crystal, symmetry, theory, result
RbBi(SeO4)2, R-3, DFT-r2SCAN, mean Bader charge (Rb) 0.91 e; mean Bader charge (Bi) 2.17 e; mean Bader charge (Se) 2.95 e; mean Bader charge (O) -1.12 e
Sr2CaGeN, P4/mmm, r²SCAN+rVV10, resistivity times mean free path along worst axis 42.4 ×10⁻¹⁶ Ω m²; spin polarisation of current -3 %
Na5AgAs2, P6_3/mmc, r²SCAN+rVV10 shifted to the HSE06 gap, refractive index at long wavelengths 2.70; electronic permittivity 7.28; refractive index at 589 nm 3.54; birefringence at long wavelengths 0.579; birefringence at 589 nm 1.965; onset of direct absorption at 1 per μm 1.50 eV
SrCoGe3, I4mm, DFT-r2SCAN, shear modulus 45.0 GPa; Young's modulus 115 GPa; Poisson ratio 0.28; density 6.45 g/cm³; hydrostatic bulk modulus 87.3 GPa; universal anisotropy index 0.06
C18H32CuN2O16, P-1, r²SCAN+rVV10 shifted to the HSE06 gap, refractive index at long wavelengths 1.61; electronic permittivity 2.59; refractive index at 589 nm 1.63; birefringence at long wavelengths 0.238; birefringence at 589 nm 0.255; Abbe number 48
Zr11VO24, Pmm2, r²SCAN+U, shear modulus 56.5 GPa; Young's modulus 154 GPa; Poisson ratio 0.37; density 5.92 g/cm³; hydrostatic bulk modulus 185 GPa; universal anisotropy index 6.0
La3Pd2Al9, Immm, DFT-r2SCAN, width of hyperbolic range 0.00 eV; mean interband ε2 from 800 to 2500 nm 37
BaAg2CuF6, P2_1/c, r²SCAN+U, volume 15.6 Å³ per atom